Computed values

Q: What does r²SCAN+rVV10 give for amorphous Si52Al30B10Ba8 oxide (remark: a learned potential made the glass)?
A: The harmonic heat capacity (100 K) is 0.250 J/(g K), the harmonic heat capacity (150 K) is 0.382 J/(g K), the harmonic heat capacity (200 K) is 0.494 J/(g K), the harmonic heat capacity (250 K) is 0.588 J/(g K), the harmonic heat capacity (300 K) is 0.666 J/(g K) and the harmonic heat capacity (400 K) is 0.784 J/(g K).

Q: What does DFT-r2SCAN give for amorphous Co$_{77}$Ta$_{16}$B$_{7}$ (remark: a learned potential made the glass)?
A: The harmonic heat capacity (500 K) is 0.320 J/(g K) and the harmonic heat capacity (600 K) is 0.324 J/(g K).

Q: What does r²SCAN+rVV10 give for amorphous 51.5In$_{2}$O$_{3}$–48.5ZnO (mol%) (remark: a learned potential made the glass)?
A: The harmonic heat capacity (100 K) is 0.181 J/(g K), the harmonic heat capacity (150 K) is 0.260 J/(g K), the harmonic heat capacity (200 K) is 0.319 J/(g K), the harmonic heat capacity (250 K) is 0.360 J/(g K), the harmonic heat capacity (300 K) is 0.390 J/(g K) and the harmonic heat capacity (400 K) is 0.425 J/(g K).

Task: estimate the r²SCAN+rVV10 result for amorphous As28Sb10Te38Se24 (remark: a learned potential made the glass).
Answer: harmonic heat capacity (100 K) 0.192 J/(g K), harmonic heat capacity (150 K) 0.219 J/(g K), harmonic heat capacity (200 K) 0.230 J/(g K), harmonic heat capacity (250 K) 0.236 J/(g K), harmonic heat capacity (300 K) 0.240 J/(g K) and harmonic heat capacity (400 K) 0.243 J/(g K)

Q: What does r²SCAN+rVV10 give for amorphous Ge$_{22}$In$_{13}$Se$_{65}$ (remark: a learned potential made the glass)?
A: The harmonic heat capacity (100 K) is 0.210 J/(g K), the harmonic heat capacity (150 K) is 0.251 J/(g K), the harmonic heat capacity (200 K) is 0.271 J/(g K), the harmonic heat capacity (250 K) is 0.281 J/(g K), the harmonic heat capacity (300 K) is 0.288 J/(g K) and the harmonic heat capacity (400 K) is 0.294 J/(g K).

Task: estimate the r²SCAN+rVV10 result for amorphous Zr$_{0.42}$Al$_{0.3}$Hf$_{0.28}$O$_{1.586}$N$_{0.176}$ (remark: a learned potential made the glass).
Answer: harmonic heat capacity (100 K) 0.149 J/(g K), harmonic heat capacity (150 K) 0.236 J/(g K), harmonic heat capacity (200 K) 0.307 J/(g K), harmonic heat capacity (250 K) 0.362 J/(g K), harmonic heat capacity (300 K) 0.402 J/(g K) and harmonic heat capacity (400 K) 0.455 J/(g K)

Task: estimate the r²SCAN+rVV10 result for amorphous Hf85Zr15 oxide (remark: a learned potential made the glass).
Answer: harmonic heat capacity (500 K) 0.339 J/(g K) and harmonic heat capacity (600 K) 0.350 J/(g K)

Q: What does r²SCAN+rVV10 give for amorphous 48.4HfO$_{2}$–41.8ZrO$_{2}$–9.9Y$_{2}$O$_{3}$ (mol%) (remark: a learned potential made the glass)?
A: The harmonic heat capacity (500 K) is 0.408 J/(g K) and the harmonic heat capacity (600 K) is 0.421 J/(g K).

Q: What does r²SCAN+rVV10 give for amorphous Al$_{0.6}$Hf$_{0.28}$Si$_{0.12}$O$_{0.78}$N$_{0.613}$ (remark: a learned potential made the glass)?
A: The harmonic heat capacity (100 K) is 0.144 J/(g K), the harmonic heat capacity (150 K) is 0.237 J/(g K), the harmonic heat capacity (200 K) is 0.318 J/(g K), the harmonic heat capacity (250 K) is 0.385 J/(g K), the harmonic heat capacity (300 K) is 0.438 J/(g K) and the harmonic heat capacity (400 K) is 0.511 J/(g K).

Q: What does DFT-r2SCAN give for amorphous Co$_{80}$Ta$_{20}$ (remark: a learned potential made the glass)?
A: The harmonic heat capacity (100 K) is 0.177 J/(g K), the harmonic heat capacity (150 K) is 0.230 J/(g K), the harmonic heat capacity (200 K) is 0.256 J/(g K), the harmonic heat capacity (250 K) is 0.270 J/(g K), the harmonic heat capacity (300 K) is 0.279 J/(g K) and the harmonic heat capacity (400 K) is 0.287 J/(g K).

Q: What does DFT-r2SCAN give for amorphous Ni50B33W17 (remark: a learned potential made the glass)?
A: The harmonic heat capacity (100 K) is 0.161 J/(g K), the harmonic heat capacity (150 K) is 0.226 J/(g K), the harmonic heat capacity (200 K) is 0.269 J/(g K), the harmonic heat capacity (250 K) is 0.299 J/(g K), the harmonic heat capacity (300 K) is 0.320 J/(g K) and the harmonic heat capacity (400 K) is 0.345 J/(g K).

Q: What does r²SCAN+rVV10 give for amorphous In$_{9}$Se$_{91}$ (remark: a learned potential made the glass)?
A: The harmonic heat capacity (100 K) is 0.224 J/(g K), the harmonic heat capacity (150 K) is 0.260 J/(g K), the harmonic heat capacity (200 K) is 0.277 J/(g K), the harmonic heat capacity (250 K) is 0.285 J/(g K), the harmonic heat capacity (300 K) is 0.291 J/(g K) and the harmonic heat capacity (400 K) is 0.296 J/(g K).

Task: estimate the r²SCAN+rVV10 result for amorphous Hf$_{0.71}$Al$_{0.29}$O$_{1.59}$N$_{0.177}$ (remark: a learned potential made the glass).
Answer: harmonic heat capacity (100 K) 0.120 J/(g K), harmonic heat capacity (150 K) 0.184 J/(g K), harmonic heat capacity (200 K) 0.237 J/(g K), harmonic heat capacity (250 K) 0.278 J/(g K), harmonic heat capacity (300 K) 0.309 J/(g K) and harmonic heat capacity (400 K) 0.349 J/(g K)

Q: What does r²SCAN+rVV10 give for amorphous As$_{29}$Ge$_{16}$Si$_{13}$Te$_{42}$ (remark: a learned potential made the glass)?
A: The harmonic heat capacity (100 K) is 0.189 J/(g K), the harmonic heat capacity (150 K) is 0.224 J/(g K), the harmonic heat capacity (200 K) is 0.243 J/(g K), the harmonic heat capacity (250 K) is 0.253 J/(g K), the harmonic heat capacity (300 K) is 0.259 J/(g K) and the harmonic heat capacity (400 K) is 0.266 J/(g K).

Task: estimate the r²SCAN+rVV10 result for amorphous In40Sn34Si26 oxide (remark: a learned potential made the glass).
Answer: harmonic heat capacity (500 K) 0.495 J/(g K) and harmonic heat capacity (600 K) 0.515 J/(g K)

Task: estimate the r²SCAN+rVV10 result for amorphous Ga46In35Sn19 oxide (remark: a learned potential made the glass).
Answer: harmonic heat capacity (500 K) 0.481 J/(g K) and harmonic heat capacity (600 K) 0.497 J/(g K)